PBEsol predicts that monoclinic magnesium titanium tantalum nitride (MgTi₃Ta₂N₆) (C2/m, #12) has a density of 8.73 g/cm3, an E_hull (compound itself excluded from the hull) of 73 meV per atom and a DOS at E_F of 0.32 per eV per atom.